compound & symmetry & case & method & atomic volume [Å³ per atom] \\
\hline
CsScGeBr6 & No. 149 & pressurized to 1 GPa & MS2 & 36.8 \\